DFT results

* orthorhombic InGaTe$_3$ in #36, +3% uniaxial strain along [100]: rVV10 (remark: without LO-TO splitting) highest phonon wavenumber at q = 0 (without LO–TO splitting) 209 cm-1
* cubic Rb$_2$LiRhF$_6$ in #225: GLLB-SC theoretical direct band gap 3.840 eV
* monoclinic Cd$_4$SnGeO$_8$ in #12, +1% biaxial strain in the (010) plane: PBEsol (remark: without LO-TO splitting) highest phonon wavenumber at q = 0 (without LO–TO splitting) 606 cm-1
* Ta3Nb3As3SbP2 in C2: HSE06 atomic volume 17.3 Å³/atom
* rhombohedral Na$_2$SrPbCl$_6$ in #146: WC atomic volume 28.6 Å³/atom
* ullmannite-type IrBiTe: SOGGA11 atomic volume 23.1 Å³/atom
* hexagonal HfVCS in #187: r2SCAN+SOC theoretical band gap 0.00 eV
* MnFeIrSn in Pmmm: PBEsol atomic volume 14.4 Å³/atom
* tetragonal HfPt$_2$Cu in #123: optB88-vdW enthalpy of formation -0.76 eV per atom
* triclinic Sn$_5$Pb$_3$O$_{12}$ in #1: MACE-MPA-0 (machine-learned potential) G$_{VRH}$ 32.08 GPa, E$_{Hill}$ 82.60 GPa, maximum zone-centre phonon frequency ω$_{max}$ of the modelled cell 557.5 cm-1, mixing energy relative to Pb$_2$O$_3$ and Sn$_2$O$_3$ in the P21/c structure 40.26 meV atom⁻¹, ν$_{VRH}$ 0.287, aggregate compressional wave velocity V$_P$ 3.775 km/s
* cubic SrAu$_4$Sb in #216: r2SCAN enthalpy of formation -0.42 eV per atom
* trigonal CsRbLiInH$_6$ in #156: PBEsol theoretical direct band gap 1.606 eV
* monoclinic ZrMoSi$_2$ in #11: HSE06 lowest Γ-point phonon frequency excluding acoustic modes (imaginary reported as negative) 138.9 cm-1
* orthorhombic Ga$_3$SeP$_2$ in #71: PBEsol enthalpy of formation -0.21 eV per atom
* zincblende cadmium(II) sulfide, +0.8% uniaxial strain along [111]: Stillinger-Weber (force field) energy relative to the unstrained structure 0.548 meV atom⁻¹, uniaxial stress (tension positive) 0.885 GPa
* CuSc2O in R3m: PBEsol (remark: without LO-TO splitting) highest phonon wavenumber at q = 0 (without LO–TO splitting) 379 cm-1
* orthorhombic AuF$_2$ (gold difluoride) in #64: r2SCAN+D3(BJ) average DOS within approximately ±0.2 eV of the Fermi level 0.450 states/eV per atom
* monoclinic MgPb$_5$SSe$_5$ in #10, +3% biaxial strain in the (001) plane: HSE06 theoretical band gap 0.74 eV
* monoclinic Sc$_2$SiGe in #6: r2SCAN atomic volume 18.5 Å³/atom
* IrSF in P3m1: HSE06 theoretical band gap 2.23 eV
* Sr2MgS3 in P-3m1: PBEsol electron effective mass m* 0.42 m_e
* rhombohedral Lu$_6$SeS$_{12}$ in #148: PBEsol enthalpy of formation -1.53 eV per atom
* ZrNbAl4 in F-43m: MACE-MPA-0 (machine-learned potential) K$_0$ 152 GPa
* beta-gallia in #12, -3% biaxial strain in the (001) plane: r2SCAN average lattice thermal conductivity at 300 K 22.38 W m⁻¹ K⁻¹, direction-averaged lattice contribution to the thermal conductivity at 300 K with every element isotopically pure 22.69 W m⁻¹ K⁻¹ [measured: unstrained Ga2O3 (β, C2/m): thermal conductivity = 21 W/(m K)]